With r2SCAN+rVV10, we obtain for one HF molecule on free-standing monolayer h-BN with a four-atom hole (one N and its three neighbours) whose 6 rim atoms are replaced by O (remark: r2SCAN+rVV10 missed its lab check on the few such cases measured) a potential energy at the permeation saddle point relative to infinite gas–sheet separation of 0.047 eV, an energy of the physisorbed state relative to the separated adsorbate and surface of -0.470 eV and an activation energy for permeation from the physisorbed state of 0.51 eV.

With transition-state theory on r2SCAN+rVV10, we obtain for the reaction O-H* + HfCp(NMe2)3 → O-Hf(C5H5)(NMe2)2* + HNMe2 (HfCp(NMe2)3 = (cyclopentadienyl)tris(dimethylamido)hafnium) at a full inhibitor layer of isopropanol (bound by iPrOH + OH* → C3H7O* + H2O; 5.0 per nm²), less one molecule per cell, on a-HfO$_2$ with a surface OH coverage of 6.7 per nm² (1.19 nm² supercell, gas pressure 10 Pa) (remark: not checked against measurements; from a constrained structure, not a true saddle; one patch of a glass that a learned potential made; with estimated vibrations) a log10 of the frequency factor for reaction of the adsorbed molecule in s⁻¹ at 250 °C of 8.1 and a log10 of the rate constant from the adsorbed state in s⁻¹ at 250 °C of -32.3.

With PBE0-D3(BJ) on r2SCAN+rVV10 geometries, we obtain for the reaction Si-N + NH3 → Si-NH2 + H-N of one molecule with one Si-N bond in silicon-rich hydrogenated amorphous silicon nitride (SiN:H) with 13% H (modelled as Si52N56H16) (at one 1.78 Å bond picked as typical, with the attacked Si bonded to 3 N and 1 Si, and the leaving N to 3 Si at angles of 116° and 122° to the bond) (remark: the glass is a bond-switching model; the attacked bond doesn't fully break) a calculated gamma-point energy gap of the simulation cell at the TS geometry of 4.05 eV and a calculated band gap E$_g$ of the simulation cell (Γ point, product) of 3.97 eV.

Calculations on the perovskite modification of SrSnO$_3$ (monodomain (001) epilayer at 0 K, +1% equibiaxial strain, Pnma, pseudocubic a ≤ b, fixed-strain boundary conditions) with DFT (PBEsol) (remark: not checked against measurements) yield a ⟨ε$_s$⟩ of 17.7, an out-of-plane static dielectric constant of 17.5, a static ε$_r$ (E ∥ a) of 17.7, a static permittivity in the b direction of 17.7 and a static k value in the c direction of 17.5.

Calculations on a C atom (bonded to H and 2 C) of intact adsorbed hexafluoroacetylacetone (enol) on bare C54-phase TiSi$_2$(001) (adsorbate coverage of 0.64 per nm²) with RPBE ΔSCF on r2SCAN+rVV10 geometries (remark: its lab check passed, but had no case like this; the thin slab distorts; the surface is metastable, as it has a lower form) yield a C 1s core-level binding energy (CLBE, Fermi-level reference, aligned to one measured peak) of 284.55 eV.

Calculations on the gas-phase dissociative ionization e⁻ + MoCp(allyl)(CO)2 → Mo(allyl)(CO)2⁺ + Cp + 2 e⁻ with B2GP-PLYP-D3(BJ)//ωB97X-D3(BJ) (remark: not checked against measurements) yield a 0 K thermochemical threshold energy of 11.90 eV.

With rev-vdW-DF2, we obtain for the reaction CH3O* → HCHO* + H* on Ru/Si-terminated CsCl-type RuSi(110) a d$_{TS}$(C-H), breaking bond of 1.69 angstrom, an abs(ν$_{imag}$) at the TS, rigid slab of 740 cm-1, a net Bader charge of the adsorbate at the transition state of -0.90 e and a zero-point energy correction to the forward activation energy of -0.15 eV.

With HSE06 on r2SCAN geometries, we obtain for a Ga atom (bonded to 4 O; 3.84 Å from the defect) at interstitial H (charge +1; as a hydroxyl; nearest metals Zn at 2.4 Å, In at 2.6 Å, In at 2.7 Å, In at 2.8 Å and In at 2.8 Å) in a-InGaZnO$_4$ obtained at a quenching rate of 3 K ps⁻¹ (remark: such values missed their lab check; a learned potential made the glass) a ⁷¹Ga quadrupole coupling C_Q (eQV_zz/h) of -13.8 MHz.